Within r2SCAN, the point defect Sb_{Bi} in kusachiite (Bi₂CuO₄) (sublattice concentration 1/8) (remark: not the ground state) is found to have a lattice constant a of 8.522 Å, a lattice constant c of 5.788 Å, a mean distance from the doped site to its 4 nearest neighbours of 2.118 Å and a change in volume per atom of -0.447 %.

Within PBEsol, a (110) surface slab of NbWMo (~8 Å slab cut parallel to the {10-10} planes of the hexagonal parent structure) is found to have a lattice constant a of 5.269 Å, a lattice constant b of 5.280 Å, a mean distance to the nearest neighbour of 2.607 Å and a height between the outermost atoms of 6.322 Å.

Sr₂LaRh (Cm, #8) was studied in r2SCAN, where its lattice constant a equals 7.292 Å, its lattice constant b equals 4.210 Å and its lattice constant c equals 10.88 Å.

MnBi₂Te₄ (P1̄, #2) was studied in PBEsol (remark: not the ground state), where its lattice constant a equals 4.280 Å, its lattice constant b equals 7.310 Å and its lattice constant c equals 14.54 Å.

The point defect Ta_{V} in VP₂O₇ (C2/c, #15) (sublattice concentration 1/4) was studied in PBEsol, where its lattice constant a equals 15.59 Å, its lattice constant b equals 3.920 Å, its lattice constant c equals 9.723 Å, its mean distance from the doped site to its nearest neighbour equals 1.824 Å and its change in volume per atom equals -2.406 %.

Within r2SCAN, the point defect P_{C} (site 3 of 3) in Ti₃VAl₂C₂ (P3̄m1, #164) (with 25% phosphorus) is found to have a lattice constant a of 3.059 Å, a lattice constant c of 27.54 Å, a mean distance from the doped site to its 6 nearest neighbours of 2.349 Å and a change in volume per atom of 4.965 %.

The point defect As_{N} in Ti₃GeN₂ (P6₃/mmc, #194) (sublattice concentration 1/16) was studied in r2SCAN, where its lattice constant a equals 3.045 Å, its lattice constant c equals 17.91 Å, its mean distance from the doped site to its 6 nearest neighbours equals 2.349 Å and its change in volume per atom equals 3.279 %.

Ca substituting for Mg in MgZr4Cu (P4/mmm) (1 in 4) was studied in r2SCAN, where its lattice constant a equals 3.172 Å, its lattice constant c equals 13.11 Å, its mean distance from the doped site to its 12 nearest neighbours equals 3.373 Å and its change in volume per atom equals 3.246 %.

Within r2SCAN+D3(BJ), Mo₃Re₂S₁₀ (Cm, #8) is found to have a lattice constant a of 17.80 Å, a lattice constant b of 3.150 Å, a lattice constant c of 9.614 Å, a density of 6.089 g/cm³, a mean distance to the nearest neighbour of 2.380 Å and a β of the conventional cell of 96.97 °.

Within r2SCAN, S substituting for As (site 2 of 3) in In8As3Sb5 (Cm) (1 in 9) is found to have a lattice constant a of 7.858 Å, a lattice constant b of 4.531 Å, a lattice constant c of 29.55 Å and a change in volume per atom of 0.242 %.

Within r2SCAN+D3(BJ), the point defect Sb_{Ti} in HfTiSe₃Te (P2₁/m, #11) (sublattice concentration 1/4) is found to have a lattice constant a of 6.544 Å, a lattice constant b of 3.762 Å, a lattice constant c of 12.55 Å, a mean distance from the doped site to its 6 nearest neighbours of 2.726 Å and a change in volume per atom of 3.308 %.

Within HSE06, Sr2YSbO6 (P21/c) is found to have a lattice constant a of 5.799 Å, a lattice constant b of 5.857 Å, a lattice constant c of 10.05 Å, a density of 5.725 g/cm³, a mean distance to the nearest neighbour of 2.119 Å and a β of the conventional cell of 125.0 °.

Sr₂SnS₃ (C2/c, #15) was studied in HSE06, where its lattice constant a equals 13.39 Å, its lattice constant b equals 6.035 Å, its lattice constant c equals 8.454 Å, its density equals 3.998 g/cm³, its mean distance to the nearest neighbour equals 2.859 Å and its β of the conventional cell equals 108.4 °.

Within r2SCAN, the point defect Cd_{Ga} in V₄GaC₂ (Cmcm, #63) (sublattice concentration 1/6) is found to have a lattice constant a of 3.046 Å, a lattice constant b of 9.985 Å, a lattice constant c of 10.43 Å, a mean distance from the doped site to its 6 nearest neighbours of 2.612 Å and a change in volume per atom of 1.237 %.

Within r2SCAN, the point defect Mo_{Cr} in ScAgH₄Cr₂O₁₀ (P1̄, #2) (sublattice concentration 1/6) is found to have a lattice constant a of 5.626 Å, a lattice constant b of 6.092 Å, a lattice constant c of 7.297 Å, a mean distance from the doped site to its 4 nearest neighbours of 1.770 Å and a change in volume per atom of 1.580 %.

Within r2SCAN, HfRu₂Ge (Fm3̄m, #225) is found to have a lattice constant a of 6.215 Å.

Within PBEsol, the point defect Pt_{Os} in NpOs₂Si₂ (I4/mmm, #139) (sublattice concentration 1/10) is found to have a lattice constant a of 4.102 Å, a lattice constant c of 9.675 Å, a mean distance from the doped site to its 4 nearest neighbours of 2.424 Å and a change in volume per atom of 0.237 %.

Within PBEsol, the point defect Fe_{Cu} in Ni₃Cu₂Ga (P3̄m1, #164) (sublattice concentration 1/12) is found to have a lattice constant a of 3.973 Å, a lattice constant c of 4.875 Å, a mean distance from the doped site to its 14 nearest neighbours of 2.586 Å and a change in volume per atom of 0.191 %.

Within r2SCAN, MgY₃Cu₈ (Cm, #8) is found to have a lattice constant a of 8.912 Å, a lattice constant b of 5.145 Å and a lattice constant c of 8.948 Å.

Within r2SCAN, the point defect C_{B} in β-WB (sublattice concentration 1/14) is found to have a lattice constant a of 3.161 Å, a lattice constant b of 8.463 Å, a lattice constant c of 3.085 Å, a mean distance from the doped site to its 2 nearest neighbours of 1.806 Å and a change in volume per atom of -0.281 %.

The point defect Ni_{Co} (site 8 of 9) in Co₉Ag₇ (P3m1, #156) (with 11.1% nickel) was studied in PBEsol, where its lattice constant a equals 2.665 Å, its lattice constant c equals 34.62 Å, its mean distance from the doped site to its 12 nearest neighbours equals 2.615 Å and its change in volume per atom equals -0.001 %.

Ni substituting for Cu in YCuBC (P4/nmm) (1 in 8) was studied in r2SCAN, where its lattice constant a equals 3.575 Å, its lattice constant c equals 7.847 Å, its mean distance from the doped site to its 4 nearest neighbours equals 2.134 Å and its change in volume per atom equals -0.455 %.

Se substituting for I in Cs5Br3I2 (C2/m) (1 in 6) was studied in HSE06, where its lattice constant a equals 19.08 Å, its lattice constant b equals 5.151 Å, its lattice constant c equals 13.69 Å, its mean distance from the doped site to its 7 nearest neighbours equals 3.983 Å and its change in volume per atom equals -0.897 %.

Hf₂AlN (R3̄m, #166) was studied in r2SCAN, where its lattice constant a equals 3.167 Å, its lattice constant c equals 21.55 Å, its density equals 10.59 g/cm³, its mean distance to the nearest neighbour equals 2.410 Å and its mean distance from Al to its 12 nearest neighbours equals 3.059 Å.